Simulation summary

## a rearranged form of amorphous Al2O3 with OH, after adsorbing 3.6 HF per nm², 1.11 nm² cell
r2SCAN+rVV10 results
remark: a rebuilt layer, which a real surface needn't reach; one patch of a glass that a learned potential made
Q_Bader (mean) of added H bound to 1 O: 0.64 e
d_H-O (avg.), added H bound to 1 O: 0.979 Å

## H at the symmetric (11-24)[1-100] tilt GB in Ru (hcp), interstitial dopant, areal concentration 3.1×10¹⁸ m⁻²
LAK + Landauer transport results
remark: the same calculation in r2SCAN missed its lab check on pure metals' clean boundaries; may not be converged
additional specific resistance due to the solute: -0.033 fΩ m²
specific resistance: 0.716 fΩ m²
⟨R⟩, average electron reflection probability: 55.9 %
ballistic Landauer conductance per unit area: 0.7801 ×10¹⁵ S/m²

## anatase TiO2 with 2 P for Ti and 2 N for O in 8 formula units, lowest arrangement found, stress-free, space group P21, the ideal anatase cell's axes a ≤ b, single domain at 0 K and fixed strain
r2SCAN+rVV10 with PBEsol's Born charges and ε∞ results
remark: this method missed its lab check
mean static dielectric constant ε0: 23.4
static relative permittivity along the a axis: 27.2
zero-frequency dielectric constant for E ∥ b: 27.2
εc(0): 15.8

## Rh_Ti in a-TiSi, averaged over sites
PBEsol on r2SCAN geometries results
remark: not checked against measurements; a learned potential made the glass; some hops don't start from their lowest state; sites were chosen for an easy hop of the host's atom
energy barrier for hopping into an adjacent Ti vacancy: 0.77 eV

## antiparallel bilayer of HfSe2 on GaSe sliding from AbbA BaC to AbbA CbA stacking, stacking written from the bottom layer up, anion sites capitalized, lattice mismatch fully accommodated by strain
DFT (LDA) results
remark: not checked against measurements; the LDA lacks long-range dispersion
interlayer binding energy (in AbbA CbA stacking): 11.69 meV/Å²

## gaseous Co(SiCl3)(CO)2, name: dicarbonyl(trichlorosilyl)cobalt
ωB97M-V//ωB97X-D3(BJ) results
remark: a ground state's spin is unsure; spin-contaminated
positive-ion energy change on relaxing from the neutral's geometry: -1.16 eV
anion relaxation energy (E_relaxed − E_neutral geometry): -0.98 eV

## clean TiN (100) facet, benzoic acid adsorbed, supercell area 1.16 nm², p_gas = 10 Pa
transition-state theory on r2SCAN+rVV10 results
remark: not checked against measurements
base-10 logarithm of the equilibrium fractional coverage of the intact adsorbate at 250 °C, without reactions: 0.0

## organosilicate glass (SiCOH) with one methyl group to each Si (modelled as Si22C22O33H66), one Ar atom, at one cell's bottleneck, centred 1.66 Å from the nearest atom of the undisturbed glass, closest contact Ar to H 2.53 Å, at the transition state
r2SCAN+rVV10 results
remark: the glass is a bond-switching model; the gas only turns or shifts at the saddle; one of the path's saddles is unconfirmed, so the barrier may be too low
maximum guest harmonic frequency in the frozen-host approximation: 140 cm⁻¹
rigid-host harmonic frequency ω of guest mode 2 (in descending order of frequency): 90 cm⁻¹